We ran HSE on WRu3 in I4/mmm and found that its theoretical E$_g$ is 0.00 eV.